Simulation summary

crystal, space group, case, theory, remark, result
ScGe2SbTe5, P3m1, +0.75% biaxial strain in the (0001) plane, DFT-LDA, -, hole effective mass mh* harmonically averaged over directions 0.123 m_0
Ga5P2As3, I-4m2, -0.8% biaxial strain in the (001) plane, DFT (PBE), -, "hole effective mass mh* harmonically averaged over directions 0.096 m_0; E(ε) − E(0) 1.075 meV per atom; average in-plane normal stress (+ tensile, − compressive) -0.956 GPa"
MoSeTe, -, two-dimensional structure, DFT-LDA, -, hole effective mass mh* harmonically averaged over directions 0.644 m_0
Ga3AlN4, R-3m, +1.5% biaxial strain in the (0001) plane, DFT (PBE), -, "hole effective mass mh* harmonically averaged over directions 0.726 m_0; E(ε) − E(0) 6.615 meV per atom; average in-plane normal stress (+ tensile, − compressive) 8.050 GPa"
rhombohedral Bi2FeGaO6, R3, -, DFT (PBE), doubtful, hole effective mass mh* harmonically averaged over directions 1.792 m_0
rhombohedral BiScSeTe2, R3m, -, PBE+D3(BJ), -, hole effective mass mh* harmonically averaged over directions 0.151 m_0; G_VRH 25.99 GPa; Hill-averaged Young's modulus 64.33 GPa; C11 80.12 GPa; C12 21.41 GPa
monoclinic Al5InGa2P2As6, Pm, -, RPBE, -, hole effective mass mh* harmonically averaged over directions 0.331 m_0
orthorhombic SnGeSi2O8, Immm, -, r²SCAN+rVV10, -, hole effective mass mh* harmonically averaged over directions 1.328 m_0
4H-germanium carbide, -, -, SCAN, -, hole effective mass mh* harmonically averaged over directions 0.426 m_0
tetragonal magnesium titanium trioxide, I4/mcm, -, DFT-LDA, doubtful, hole effective mass mh* harmonically averaged over directions 0.591 m_0
bismuth sulphide, -, "two-dimensional structure, +1% equibiaxial in-plane strain", DFT (PBEsol), -, hole effective mass mh* harmonically averaged over directions 0.968 m_0; E(ε) − E(0) 1.508 meV per atom; mean in-plane 2D stress (positive = tensile) 0.928 N/m
monoclinic GeSi3, Cm, (001) in-plane biaxial strain of -1%, DFT (PBEsol), -, "hole effective mass mh* harmonically averaged over directions 0.179 m_0; E(ε) − E(0) 2.816 meV per atom; average in-plane normal stress (+ tensile, − compressive) -2.154 GPa"